Computed values

Within r2SCAN meta-GGA, Y4C (yttrium carbide) [P-3m1] (remark: the magnetic order is undecided) is found to have a magnetic moment per atom of 0.32 μB/atom.
Zr4SiC2 [Cmcm] was studied in r2SCAN meta-GGA, where its magnetic moment per atom equals 0.00 μB/atom.
Within r2SCAN+rVV10, Na2Y(CO3)F3 [Pbca] is found to have a magnetic moment per atom of 0.00 μB/atom.
Y8TcSi7O28 [P1] was studied in r2SCAN meta-GGA (remark: the magnetic order is undecided), where its magnetic moment per atom equals 0.02 μB/atom.
intermetallic Zr35Ti36NiAl36 [R-3m] was studied in r2SCAN meta-GGA (remark: the magnetic order is undecided), where its magnetic moment per atom equals 0.02 μB/atom.
Within r2SCAN meta-GGA, Mn8Ge (manganese germanide) [Fmmm] (remark: the magnetic order is undecided) is found to have a magnetic moment per atom of 0.00 μB/atom.
Zn12Ge5SiO24 [P1] was studied in r2SCANh, where its magnetic moment per atom equals 0.00 μB/atom.
Within r2SCAN meta-GGA, Zr16AlSi7 (zirconium aluminum silicide) [I422] is found to have a magnetic moment per atom of 0.00 μB/atom.
Within r2SCAN+rVV10, SnO (tin oxide) [Cmcm] is found to have a magnetic moment per atom of 0.00 μB/atom.
Within r2SCAN meta-GGA, TiSn(BO3)2 [R-3] is found to have a magnetic moment per atom of 0.00 μB/atom.
intermetallic Sr4Pd5Zn3 [P-6m2] was studied in revTPSS, where its magnetic moment per atom equals 0.00 μB/atom.
KSmTe2 (potassium samarium telluride) [R-3m] was studied in r2SCAN+rVV10 (remark: 4f moments left out), where its magnetic moment per atom equals 0.00 μB/atom.
intermetallic BaPdAl4 [Pmma] was studied in r2SCAN meta-GGA, where its magnetic moment per atom equals 0.00 μB/atom.
Within rev-vdW-DF2, rhombohedral Sb [R-3m] is found to have a magnetic moment per atom of 0.00 μB/atom.
TbRu3B2 (terbium ruthenium boride) [P6/mmm] was studied in r2SCAN meta-GGA (remark: 4f moments left out), where its magnetic moment per atom equals 0.00 μB/atom.
LiVN2 [Pna21] was studied in r2SCAN meta-GGA, where its magnetic moment per atom equals 0.00 μB/atom.
Within r2SCAN meta-GGA, D022 NbAl3 [I4/mmm] is found to have a magnetic moment per atom of 0.00 μB/atom.
Within r2SCAN meta-GGA, intermetallic Nd2Ni5Rh5 [Pmmm] (remark: 4f moments left out; the magnetic order is undecided) is found to have a magnetic moment per atom of 0.00 μB/atom.
NiFeO(PO4) [Pnma] was studied in r2SCAN+U+rVV10, where its magnetic moment per atom equals 0.00 μB/atom.
Within HSEsol, Zn8Ge8Sb15Te [C2] is found to have a magnetic moment per atom of 0.00 μB/atom.
Within r2SCAN meta-GGA, BaBi3Fe3TiO12 [R3] is found to have a magnetic moment per atom of 0.00 μB/atom.
Within r2SCAN meta-GGA, Ba2La3Si3O12F [P63/m] is found to have a magnetic moment per atom of 0.00 μB/atom.
HgZn2Te3 (mercury zinc telluride) [Cc] was studied in r2SCAN+rVV10, where its magnetic moment per atom equals 0.00 μB/atom.
Within rev-vdW-DF2, KTbS2 (potassium terbium sulfide) [R-3m] (remark: 4f moments left out) is found to have a magnetic moment per atom of 0.00 μB/atom.
Within r2SCAN meta-GGA, La16CuSi11 (lanthanum copper silicide) [P-4] (remark: the magnetic order is undecided) is found to have a magnetic moment per atom of 0.06 μB/atom.
Within r2SCAN+U, Ba3SrCr4(PO4)8 [C2/m] (remark: the magnetic order is undecided) is found to have a magnetic moment per atom of 0.17 μB/atom.
alpha-KNO3 [Pnma] was studied in r2SCAN+rVV10, where its magnetic moment per atom equals 0.00 μB/atom.
Within HSE06+D3, Sb2SiS4 [R-3m] is found to have a magnetic moment per atom of 0.00 μB/atom.
Within r2SCAN meta-GGA, intermetallic Na2MgSn [P63/mmc] is found to have a magnetic moment per atom of 0.00 μB/atom.
MgZrN2 (magnesium zirconium nitride) [I41/amd] was studied in r2SCAN+rVV10, where its magnetic moment per atom equals 0.00 μB/atom.
Within r2SCANh, Ag8CdZn15B8O32 [I-4] is found to have a magnetic moment per atom of 0.00 μB/atom.
haydeeite (Cu3Mg(OH)6Cl2) was studied in r2SCAN+U+rVV10 (remark: the magnetic order is undecided), where its magnetic moment per atom equals 0.17 μB/atom.